DFT results

Crystal, Space group, System, Theory, Remark, Result
hydroxylated monoclinic ZrO2(001) with 7.5 bridging OH per nm², -, "etch step *Zr + *OH + HF(g) + H2O(g) → *Zr-F + H2O(g) + H2O(g) (HF turning OH into H2O, with H2O as the proton's relay), lateral cell size: 1.07 nm²", r²SCAN+rVV10, -, "Zr-F distance at the transition state (a bond that the reaction forms) 2.17 Å; O-H bond length at the saddle point, shorter of two new bonds 1.07 Å; transition-state O-H distance, longer of the two bonds made 1.34 Å; fluorine–hydrogen separation in the transition state for the bond that breaks 1.34 Å; oxygen–hydrogen separation in the transition state for the bond that breaks 1.13 Å; transition-state O-Zr bond length, shorter of the two bonds broken 2.27 Å"
Si3N4 film on the Si(001) substrate, -, N atom (bonded to 3 Si at 1.72 to 1.94 Å; 2.5 Å from the defect's centre; 0.8 Å into the amorphous Si3N4 from the interface) at interstitial H (charge -1; 1.0 Å into the Si from the interface) in a stack, PBEsol ΔSCF on HSE06 geometries, atoms' shifts narrowly missed their lab check; one small model of the interface, "N 1s chemical shift from the average binding energy in the bulk-like region of the amorphous Si3N4 in the absence of the defect -1.30 eV; initial-state (IS) core-level shift ΔEIS of N 1s, with the mean binding energy inside the defect-free amorphous Si3N4 taken as zero -0.57 eV; screening contribution to the N 1s binding-energy shift with respect to the average inside the a-Si3N4 without the defect -0.73 eV"
"indium gallium oxide (amorphous, 2 In per 1 Ga)", -, "In atom (bonded to 6 O; 3.56 Å from the defect) at an O vacancy holding two H (charge 0; as two H on metals; the missing O was bonded to 2 In and 2 Ga; nearest metals In at 1.9 Å, Ga at 2.1 Å, In at 2.1 Å, Ga at 2.9 Å and Ga at 3.4 Å)", LAK on r²SCAN geometries, "such values missed their lab check, which had only other elements; a learned potential made the glass; includes a lasting rearrangement of the glass", ¹¹⁵In quadrupole coupling C_Q (eQV_zz/h) -209 MHz
"HfO2(001) (monoclinic, clean surface)", -, "ordered monolayer of the phosphonic acid C7H9O3P (R-PO(OH)2 → RPO3H* + H*, R = benzyl, H* on a surface anion)", optB88-vdW on rev-vdW-DF2 geometries, "this kind of calculation missed its lab check; at one density or more, includes a rearrangement of the surface; at one density or more, protons moved, so the layer isn't quite the equation's product", grafting density that minimizes the energy per molecule (candidates 2.53 and 3.79) 2.53 molecules/nm²
amorphous In-Ga oxide (In:Ga = 1:5), -, "O atom (bonded to 1 In and 2 Ga at 1.84 to 2.15 Å), defect-free, quenched sample 7", DFT-r2SCAN, such values missed their lab check; a learned potential made the glass, ¹⁷O quadrupole coupling C_Q (eQV_zz/h) 5.30 MHz; η (EFG) 0.32
rutile tin(IV) oxide, P42/mnm, "Sc(Sn) defect, q = -1", HSE06 (partly with r²SCAN force constants) + T-matrix, not checked against measurements; the defect's scattering is probably a little low; a charged defect's resonance can depend on the cell's size, "lowest-lying phonon scattering resonance frequency, phase-shift derived, sharp or broad 4.3 THz"
copper, Fm-3m, "Co_Cu-N_i pair, 1.79 Å pair in a 108-site cell, 4 host atoms common to both first shells, N–Cu coordination number 5", DFT-r2SCAN, -, change in total relaxation volume on association of the two defects -1.2 Å3; largest displacement among the host lattice atoms 0.14 Å; Co Bader charge 0.33 e; minimum Co-Cu distance 2.49 Å; offset Δr(Co) from the lattice site 0.09 Å; N Bader charge -1.18 e
normal Ge-Ge bond near the interface between nitrided GeO2 and Ge(001), -, "0.1 Å deep in the a-GeO2 layer measured from interface 2, bonded to 3 Ge and 1 O", HISS, one site in one model; not converged with the cell's size; the same calculation in HSE06 missed its lab check, defect effective U parameter centered on charge state -1 -1.88 eV
"SiH3(NMe2) adsorbed on AlN(10-10), with one F on each top Al and one H on each top N", -, "not dissociated, surface concentration 1.08E14 cm-2", r²SCAN+rVV10, -, shortest non-bonded adsorbate H to surface H distance 2.09 Å; largest Si-H bond length change upon adsorption 0.023 Å; largest Si-N bond length change upon adsorption -0.012 Å
"initially bare GaN(10-10), after adsorbing 1.0 HBr per nm²", -, 0.99 nm² cell, r²SCAN+rVV10, -, "pre-modification mean Bader charge of surface Ga that becomes bonded to 1 added Br 1.55 e; average Bader charge on surface Ga atoms with 1 added Br, after surface modification 1.63 e; mean d(Ga–N) of intact back bonds, pre-modification, surface Ga receiving 1 added Br 1.867 Å; final mean length of surviving Ga–N back bonds at surface Ga coordinated by 1 added Br 1.943 Å"
N on O's site in amorphous In-Zn oxide (In:Zn = 1:1), -, -, HISS, "a learned potential made the glass; not checked against measurements, and a related check on crystals missed; the sites that gave a value needn't be typical", "standard deviation over sites of the reaction energy for filling the O vacancy from ½N2 (charge 0 when empty, -1 when filled, Fermi level at the CBM) 0.42 eV"
gas-phase protonolysis Sn(N(CH3)2)4 + HCOOH → Sn(N(CH3)2)3(HCOO) + HN(CH3)2, -, -, PW6B95-D3(BJ)//ωB97X-D3(BJ), -, heat of reaction ΔH at 298 K -64.9 kJ mol⁻¹
cleavage of CH2OH* into CHOH* + H* on a D0₂₃ ZrAl3(110) slab terminated by Al, -, -, harmonic transition-state theory on optB88-vdW//rev-vdW-DF2, the same calculation in rev-vdW-DF2 missed its lab check on barriers, lg(k_fwd/s⁻¹) at 200 °C -1.5; lg(k_fwd/s⁻¹) at 300 °C 0.9; lg(k_fwd/s⁻¹) at 400 °C 2.7; base-10 logarithm of the per-site reverse rate constant in s⁻¹ at 300 °C and unit coverages 5.9
bare Pt(111) slab, -, "O atom (bonded to H and C) of intact adsorbed acetic acid, surface concentration Γ = 0.94 nm⁻²", RPBE ΔSCF on r²SCAN+rVV10 geometries, not checked against measurements, "O 1s CLS with the bare substrate's work function added, vs. gaseous AcOH (O site bonded to H and C) -1.53 eV"
amorphous In-Ga oxide (In:Ga = 1:1), -, "O atom (neighbours Ga at 1.92 Å (which has 6 O), In at 2.03 Å (4 O), In at 2.20 Å (6 O); 3.03 Å from the defect) at an O vacancy (charge 0; the missing O was bonded to 1 In and 2 Ga; nearest metals In at 1.3 Å, Ga at 1.6 Å, In at 3.5 Å, Ga at 3.5 Å and Ga at 3.5 Å)", r²SCAN ΔSCF, not checked against measurements; a learned potential made the glass; includes a lasting rearrangement of the glass, O 1s core-level binding energy shift relative to the O average in the defect-free film -0.44 eV
perovskite BaZrO3 with 1 Al and 1 Nb both substituting for Zr per 8 formula units, -, "lowest-energy ordering found, zero-stress cell, space group P4/m, pseudocubic lattice parameters a ≤ b ≤ c, single domain at 0 K under fixed strain", DFT (LDA), not checked against measurements; its symmetry isn't settled, effective k value along c over ±1 MV/cm 66.8; induced polarization along c at 1 MV/cm 5.82 μC/cm²; volumetric capacitive energy density at 1 MV cm⁻¹ along c 2.81 J/cm³